Compound & Space group & Case & Functional & Remark & Result & measured \\
\hline
trigonal AlBiO4 & P3121, trigonal & - & HSE06+BSE & - & exciton binding energy (lowest direct state) 1.099 eV; energy of the lowest optically active exciton 2.088 eV & - \\
MgAl2S4 & P-42m & - & HSE06+BSE & - & exciton binding energy (lowest direct state) 0.380 eV; BSE refractive index at 589 nm 2.238 & - \\
KNaTa2O6 & Fm-3m & -1.5% biaxial strain in the (001) plane & HSE06+BSE & - & exciton binding energy (lowest direct state) 0.469 eV; BSE refractive index at 589 nm 2.306 & - \\
SrCaS2O8 & R-3 & - & HSE06+BSE & - & exciton binding energy (lowest direct state) 1.041 eV; BSE refractive index at 589 nm 1.707 & - \\
orthorhombic Cs3F10RbSb2 & Amm2, orthorhombic & - & G0W0+BSE & - & exciton binding energy (lowest direct state) 1.587 eV; energy of the lowest optically active exciton 6.264 eV; BSE refractive index at 589 nm 1.597 & - \\
lithium niobate-type magnesium metatitanate & - & uniaxially strained by -1.5% along [0001] & HSE06+BSE & - & exciton binding energy (lowest direct state) 0.838 eV; energy of the lowest optically active exciton 4.493 eV; BSE refractive index at 589 nm 2.306 & unstrained MgTiO3 (geikielite (hexagonal), R-3): refractive index 2.19 (mean index) \\
tetragonal AlB4N5 & I-4m2, tetragonal & - & G0W0+BSE & - & exciton binding energy (lowest direct state) 0.381 eV; BSE refractive index at 589 nm 2.139 & - \\
wolframite indium orthoniobate & - & pressure: 4 GPa & HSE06+BSE & - & exciton binding energy (lowest direct state) 0.545 eV; energy of the lowest optically active exciton 4.602 eV; BSE refractive index at 589 nm 2.296 & - \\
rhombohedral AlBiF6 & R-3, rhombohedral & pressure: 12 GPa & HSE06+BSE & - & exciton binding energy (lowest direct state) 1.067 eV; energy of the lowest optically active exciton 5.858 eV; BSE refractive index at 589 nm 1.755 & - \\
RbAuS & Cmcm & on the lattice of CsAuS & HSE06+BSE & - & exciton binding energy (lowest direct state) 0.648 eV & - \\
Li2O & Fm-3m & +1.6% biaxial strain in the (110) plane & HSE06+BSE & - & exciton binding energy (lowest direct state) 0.939 eV; energy of the lowest optically active exciton 5.992 eV; BSE refractive index at 589 nm 1.817 & unstrained Li2O (Fm-3m): refractive index 1.644 (at 589.3 nm, 293 K) \\
ceria (cerium(IV) oxide) & - & ε = +1.5% along [001], all other strain components zero & HSE06+BSE & doubtful & exciton binding energy (lowest direct state) 0.439 eV; energy of the lowest optically active exciton 3.149 eV; BSE refractive index at 589 nm 2.770 & unstrained CeO2 (Fm-3m): refractive index 2.4 \\
rhombohedral HfMgO6ScY & R3, rhombohedral & - & HSE06+BSE & - & exciton binding energy (lowest direct state) 1.040 eV; energy of the lowest optically active exciton 5.344 eV; BSE refractive index at 589 nm 2.087 & - \\
NaO2Cl & Cmcm & - & HSE06+BSE & - & exciton binding energy (lowest direct state) 2.958 eV; energy of the lowest optically active exciton 3.840 eV & - \\
SrO2 & C2/c & at 10 GPa & HSE06+BSE & - & exciton binding energy (lowest direct state) 1.559 eV; BSE refractive index at 589 nm 1.895 & - \\
rhombohedral NaSeTeY & R3m, rhombohedral & - & HSE06+BSE & - & exciton binding energy (lowest direct state) 0.465 eV; energy of the lowest optically active exciton 2.571 eV & - \\
tetragonal dimagnesium silicate & I-42d, tetragonal & pressure: 3 GPa & HSE06+BSE & - & exciton binding energy (lowest direct state) 0.798 eV; BSE refractive index at 589 nm 1.718 & Mg2SiO4 (olivine) at ambient pressure: refractive index 1.651 (at 589 nm, mean index) \\
monoclinic Mg2O7Ta2 & C2/m, monoclinic & - & HSE06+BSE & - & exciton binding energy (lowest direct state) 1.185 eV; energy of the lowest optically active exciton 4.471 eV; BSE refractive index at 589 nm 1.974 & - \\
wurtzite BeO & P63mc & - & HSE06+BSE & - & exciton binding energy (lowest direct state) 0.778 eV; energy of the lowest optically active exciton 8.796 eV; BSE refractive index at 589 nm 1.715 & exciton binding energy 175 meV (wurtzite), refractive index 1.72 (hexagonal, at 589 nm) \\
cubic Ca3F8Hg & Pm-3m, cubic & - & HSE06+BSE & - & exciton binding energy (lowest direct state) 1.941 eV; BSE refractive index at 589 nm 1.606 & - \\